Simulation summary

[revPBE] tetragonal Ag6InSn (No. 123) (remark: doubtful): density of states within about 0.4 eV of the Fermi level = 0.314 states/eV per atom
[r2SCAN+rVV10] orthorhombic PdPt3S4 (No. 69): mean electron mass = 0.80 electron masses
[DFT (r2SCAN)] calcite-type scandium borate (No. 167): calculated widest gap near the Fermi level = 4.807 eV, calculated gap between filled and empty levels = 4.807 eV
[AM05] LaRh3B2 (P6/mmm), neutral La vacancy, 36-atom cell: density of states within about 0.4 eV of the Fermi level = 0.415 states/eV per atom
[DFT (PBE)] MoWO6 (P4mm), neutral Mo vacancy, 32-atom cell: largest shift of a host atom = 1.714 Å
[DFT (PBE)] marcasite iron ditelluride, Co atom occupying a Fe lattice site, 25% Co doping (remark: doubtful): density of states within about 0.4 eV of the Fermi level = 0.463 states/eV per atom
[PBE+D3(BJ)] beta-hafnium nitride bromide, free-standing 2D crystal, 3-layer-thick film: calculated smallest direct gap = 2.409 eV
[DFT (PBE)] monoclinic Fe3CoB4 (No. 6), P atom occupying a B lattice site (site 3 of 4), 12.5% P doping: density of states within about 0.4 eV of the Fermi level = 0.770 states/eV per atom, spin polarisation near the Fermi level = -51.06 %, net spin moment of the cell = 4.832 μB, largest spin moment on one atom = 1.135 μB
[DFT (PBEsol)] BaMoS3 (P63/mmc): volume = 21.9 Å³ per atom
[DFT (r2SCAN)] trigonal GeSi2C2Sn (No. 156), neutral Ge-site vacancy (site 2 of 2), supercell size: 48 atoms, reference: pure elements: defect formation energy = -0.53 eV
[PBE+D3(BJ)] rhombohedral bismuth, (11-20) surface, 9.0 Å slab (remark: doubtful): density of states within about 0.2 eV of the Fermi level = 0.249 states/eV per atom
[DFT (r2SCAN)] trigonal CdSiNSb (No. 156), (11-20) surface, 9.8 Å slab: calculated band gap = 0.98 eV
[DFT (r2SCAN)] WZ gallium arsenide, (11-20) surface, 10.2 Å slab: electron affinity = 3.79 eV [expt.: GaAs (cubic, F-43m): electron affinity = 4.07 eV]
[rVV10] monoclinic ordered HfS1.5Se0.5 (No. 8) (remark: doubtful): mean electron mass = 0.57 electron masses
[DFT (PBE)] trigonal ordered Si0.5Ge0.5 (No. 164), As atom occupying a Ge lattice site (site 2 of 3), site fraction 1/24 (remark: doubtful: the moment doesn't fit the electron count, so bands are partly filled on this k-mesh): calculated gap between filled and empty levels = 0.000 eV
[DFT (PBEsol)] tetragonal Hf2SnGeO8 (No. 119): volume = 12.2 Å³ per atom
[RPBE+D3] LiAlH4 (P-43m), Cd substituting for Al, 1 in 8: net spin moment of the cell = 0.999 μB, largest spin moment on one atom = 0.081 μB
[PET-OMAD-S (machine-learned potential)] orthorhombic WTi3Si4 (No. 25), neutral Si-on-W antisite defect, supercell size: 32 atoms, reference: pure elements: defect formation energy = 0.40 eV
[PET-OMat-S+D3(BJ) (machine-learned potential)] macedonite (PTO): highest zone-centre vibration of the computed cell = 805.2 cm⁻¹
[DFT (PBE)] tetragonal Ti3Ta3C4N2 (No. 99): lattice constant a = 3.110 Å, lattice constant c = 13.13 Å
[PET-OMat-S (machine-learned potential)] orthorhombic SrCaSi (No. 62), (010) surface, 4.9 Å slab: surface energy = 0.46 J/m²
[HSEsol] tetragonal Ge (germanium) (No. 139), (101) surface, H-passivated thin film, t = 10.3 Å: electron affinity = 3.67 eV
[PBE+D3(BJ)] CuO (P42/mmc), (101) surface, 7.6 Å film (remark: doubtful: it includes the strain energy of another functional's geometry): surface energy = 0.98 J/m²
[PW91] ThCr2Si2-type BaPd2As2 (I4/mmm), (100) surface, 6.8 Å film: work function = 3.49 eV